First-principles data

Calculations on an O atom (neighbours Ga at 1.85 Å (which has 3 O), Zn at 1.99 Å (4 O), In at 2.17 Å (5 O); 2.41 Å from the defect) at an O vacancy (charge 0; the missing O was bonded to 1 In, 2 Ga and 1 Zn; nearest metals Ga at 1.7 Å, Ga at 1.7 Å, Zn at 1.8 Å, In at 2.7 Å and Ga at 3.2 Å) in amorphous In-Ga-Zn oxide (In:Ga:Zn = 1:3:6) with r2SCAN with a full core hole (remark: such values missed their lab check; a learned potential made the glass) yield a chemical shift of the O K absorption edge onset vs. the same atom with the defect absent of -0.28 eV and an O K-edge XAS centroid shift vs. the same atom in the defect-free structure of -0.14 eV. Calculations on an O atom (neighbours In at 2.08 Å (which has 6 O), In at 2.15 Å (4 O), In at 2.15 Å (5 O), In at 2.57 Å (5 O); 3.49 Å from the defect) at an O vacancy (charge 0; the missing O was bonded to 4 In; nearest metals In at 1.9 Å, In at 2.2 Å, In at 2.6 Å, In at 2.7 Å and Zn at 3.2 Å) in amorphous In-Ga-Zn oxide (In:Ga:Zn = 2:1:1) with r2SCAN with a full core hole (remark: such values missed their lab check; a learned potential made the glass) yield a chemical shift of the O K absorption edge onset vs. the same atom with the defect absent of 0.03 eV and an O K-edge XAS centroid shift vs. the same atom in the defect-free structure of 0.08 eV. With LAK with a full core hole on r2SCAN geometries, we obtain for an O atom (of a hydroxyl; neighbours Ga at 1.85 Å (which has 4 O), Ga at 1.94 Å (5 O); H at 1.008 Å; 1.01 Å from the defect) at interstitial H (charge +1; as a hydroxyl; nearest metals Ga at 2.2 Å, Ga at 2.3 Å, Ga at 2.6 Å, Ga at 2.9 Å and Ga at 2.9 Å) in am-Ga2O3 (remark: such values missed their lab check; a learned potential made the glass; includes a lasting rearrangement of the glass) a chemical shift of the O K absorption edge onset vs. the same atom with the defect absent of 1.67 eV and an O K-edge XAS centroid shift vs. the same atom in the defect-free structure of 1.13 eV. With r2SCAN with half a core hole, we obtain for an O atom (neighbours In at 2.07 Å (which has 5 O), In at 2.12 Å (6 O), In at 2.23 Å (5 O), In at 2.28 Å (5 O); 2.43 Å from the defect) at an O vacancy (charge +2; the missing O was bonded to 3 In; nearest metals In at 2.1 Å, In at 2.4 Å, In at 2.5 Å, Ga at 3.1 Å and Zn at 3.5 Å) in amorphous oxide with a metal composition of In:Ga:Zn = 5:1:3 (remark: such values missed their lab check; a learned potential made the glass) a chemical shift of the O K absorption edge onset vs. the same atom with the defect absent of -0.10 eV and an O K-edge XAS centroid shift vs. the same atom in the defect-free structure of 0.42 eV. With r2SCAN with half a core hole, we obtain for an O atom (neighbours In at 2.04 Å (which has 6 O), In at 2.06 Å (5 O), In at 2.07 Å (3 O); 3.63 Å from the defect) at an O vacancy (charge 0; the missing O was bonded to 4 In; nearest metals In at 1.8 Å, In at 2.2 Å, In at 2.3 Å, In at 2.4 Å and Ga at 3.6 Å) in a-InGaO (In:Ga = 3:1) (remark: such values missed their lab check; a learned potential made the glass) a chemical shift of the O K absorption edge onset vs. the same atom with the defect absent of 0.12 eV and an O K-edge XAS centroid shift vs. the same atom in the defect-free structure of -0.04 eV. With r2SCAN with a full core hole, we obtain for an O atom (of a hydroxyl; neighbours Zn at 2.14 Å (which has 5 O), In at 2.18 Å (6 O), In at 2.37 Å (6 O); H at 0.967 Å; 0.97 Å from the defect) at interstitial H (charge +1; as a hydroxyl; nearest metals Zn at 2.5 Å, Zn at 2.6 Å, In at 2.7 Å, In at 2.8 Å and Ga at 2.9 Å) in amorphous oxide with a metal composition of In:Ga:Zn = 1:1:2 (remark: such values missed their lab check; a learned potential made the glass; includes a lasting rearrangement of the glass) a chemical shift of the O K absorption edge onset vs. the same atom with the defect absent of 1.64 eV and an O K-edge XAS centroid shift vs. the same atom in the defect-free structure of 1.04 eV. Calculations on an O atom (of a hydroxyl; neighbours Zn at 2.02 Å (which has 4 O), In at 2.25 Å (5 O), In at 2.40 Å (5 O); H at 0.992 Å; 0.99 Å from the defect) at interstitial H (charge +1; as a hydroxyl; nearest metals Zn at 2.5 Å, In at 2.6 Å, Ga at 2.6 Å, In at 2.7 Å and In at 3.0 Å) in amorphous In-Ga-Zn oxide (In:Ga:Zn = 4:1:1) with r2SCAN with half a core hole (remark: such values missed their lab check; a learned potential made the glass) yield a chemical shift of the O K absorption edge onset vs. the same atom with the defect absent of 2.17 eV and an O K-edge XAS centroid shift vs. the same atom in the defect-free structure of 1.69 eV. With r2SCAN with half a core hole, we obtain for an O atom (neighbours Ga at 1.88 Å (which has 4 O), Ga at 1.95 Å (4 O), Ga at 2.02 Å (4 O); 1.68 Å from the defect) at an O vacancy (charge +2; the missing O was bonded to 1 In and 2 Ga; nearest metals Ga at 1.9 Å, Ga at 2.0 Å, In at 2.4 Å, Ga at 3.3 Å and Ga at 3.5 Å) in amorphous InGaZnO4 with a low mass density of 4.75 g cm⁻³ (remark: such values missed their lab check; a learned potential made the glass) a chemical shift of the O K absorption edge onset vs. the same atom with the defect absent of 0.22 eV and an O K-edge XAS centroid shift vs. the same atom in the defect-free structure of -0.12 eV. Calculations on an O atom (neighbours Zn at 1.85 Å (which has 4 O), In at 2.13 Å (6 O), In at 2.19 Å (6 O); 3.82 Å from the defect) at an O vacancy (charge 0; the missing O was bonded to 4 In; nearest metals In at 1.7 Å, In at 2.2 Å, In at 2.3 Å, In at 2.6 Å and Zn at 3.1 Å) in a-InZnO (In:Zn = 1:1) with LAK with a full core hole on r2SCAN geometries (remark: such values missed their lab check; a learned potential made the glass; includes a lasting rearrangement of the glass) yield a chemical shift of the O K absorption edge onset vs. the same atom with the defect absent of -0.13 eV and an O K-edge XAS centroid shift vs. the same atom in the defect-free structure of 0.35 eV. Calculations on an O atom (of a hydroxyl; neighbours Zn at 2.00 Å (which has 4 O), Zn at 2.03 Å (4 O), Zn at 2.08 Å (6 O); H at 1.002 Å; 1.0 Å from the defect) at interstitial H (charge +1; as a hydroxyl; nearest metals Zn at 2.4 Å, Zn at 2.4 Å, Zn at 2.5 Å, Zn at 2.7 Å and Zn at 2.8 Å) in amorphous oxide with a metal composition of In:Ga:Zn = 1:1:4 with r2SCAN with half a core hole (remark: such values missed their lab check; a learned potential made the glass) yield a chemical shift of the O K absorption edge onset vs. the same atom with the defect absent of 1.85 eV and an O K-edge XAS centroid shift vs. the same atom in the defect-free structure of 1.65 eV. Calculations on an O atom (neighbours Zn at 1.95 Å (which has 4 O), Zn at 2.00 Å (4 O), Zn at 2.02 Å (4 O), Zn at 2.12 Å (3 O); 3.7 Å from the defect) at an O vacancy (charge 0; the missing O was bonded to 2 In and 2 Zn; nearest metals In at 1.4 Å, Zn at 2.1 Å, In at 2.7 Å, Zn at 3.2 Å and Zn at 3.3 Å) in amorphous In-Zn oxide (In:Zn = 1:3) with r2SCAN with half a core hole (remark: such values missed their lab check; a learned potential made the glass; includes a lasting rearrangement of the glass) yield a chemical shift of the O K absorption edge onset vs. the same atom with the defect absent of -0.15 eV and an O K-edge XAS centroid shift vs. the same atom in the defect-free structure of -0.18 eV. Calculations on an O atom (of a hydroxyl; neighbours Zn at 2.12 Å (which has 4 O), Zn at 2.18 Å (4 O), In at 2.22 Å (5 O); H at 0.972 Å; 0.97 Å from the defect) at interstitial H (charge +1; as a hydroxyl; nearest metals Zn at 2.5 Å, Zn at 2.6 Å, In at 2.7 Å, In at 3.0 Å and Zn at 3.3 Å) in amorphous oxide with a metal composition of In:Ga:Zn = 5:1:6 with LAK with a full core hole on r2SCAN geometries (remark: such values missed their lab check; a learned potential made the glass) yield a chemical shift of the O K absorption edge onset vs. the same atom with the defect absent of 1.77 eV and an O K-edge XAS centroid shift vs. the same atom in the defect-free structure of 0.62 eV. Calculations on an O atom (neighbours Ga at 1.83 Å (which has 4 O), Ga at 1.86 Å (3 O), Zn at 1.93 Å (4 O); 2.71 Å from the defect) at an O vacancy (charge 0; the missing O was bonded to 3 In and 1 Ga; nearest metals Ga at 1.8 Å, In at 2.0 Å, In at 2.4 Å, In at 2.5 Å and Ga at 3.5 Å) in amorphous oxide with a metal composition of In:Ga:Zn = 2:1:2 with LAK with a full core hole on r2SCAN geometries (remark: such values missed their lab check; a learned potential made the glass) yield a chemical shift of the O K absorption edge onset vs. the same atom with the defect absent of -0.27 eV and an O K-edge XAS centroid shift vs. the same atom in the defect-free structure of -0.09 eV. Calculations on an O atom (neighbours Ga at 1.81 Å (which has 4 O), In at 2.06 Å (6 O), In at 2.30 Å (6 O); 2.9 Å from the defect) at an O vacancy (charge 0; the missing O was bonded to 1 In and 2 Ga; nearest metals Ga at 1.6 Å, In at 2.2 Å, Ga at 3.1 Å, Ga at 3.7 Å and In at 3.8 Å) in a-InGaO (In:Ga = 1:1) with r2SCAN with half a core hole (remark: such values missed their lab check; a learned potential made the glass) yield a chemical shift of the O K absorption edge onset vs. the same atom with the defect absent of 0.02 eV and an O K-edge XAS centroid shift vs. the same atom in the defect-free structure of -0.34 eV. Calculations on an O atom (neighbours Zn at 2.00 Å (which has 4 O), In at 2.09 Å (5 O), In at 2.20 Å (5 O), In at 2.45 Å (6 O); 2.23 Å from the defect) at an O vacancy (charge +2; the missing O was bonded to 2 In, 1 Ga and 1 Zn; nearest metals Zn at 2.0 Å, In at 2.3 Å, In at 2.4 Å, Ga at 2.5 Å and Ga at 2.7 Å) in amorphous oxide with a metal composition of In:Ga:Zn = 4:2:3 with r2SCAN with a full core hole (remark: such values missed their lab check; a learned potential made the glass) yield a chemical shift of the O K absorption edge onset vs. the same atom with the defect absent of 0.05 eV and an O K-edge XAS centroid shift vs. the same atom in the defect-free structure of -0.16 eV. With r2SCAN with half a core hole, we obtain for an O atom (neighbours In at 2.08 Å (which has 6 O), In at 2.14 Å (5 O), In at 2.15 Å (5 O), In at 2.63 Å (5 O); 2.65 Å from the defect) at an O vacancy (charge 0; the missing O was bonded to 3 In; nearest metals In at 1.8 Å, In at 1.8 Å, In at 2.1 Å, Ga at 3.6 Å and Zn at 3.7 Å) in amorphous oxide with a metal composition of In:Ga:Zn = 3:1:2 (remark: such values missed their lab check; a learned potential made the glass) a chemical shift of the O K absorption edge onset vs. the same atom with the defect absent of -0.46 eV and an O K-edge XAS centroid shift vs. the same atom in the defect-free structure of -0.19 eV.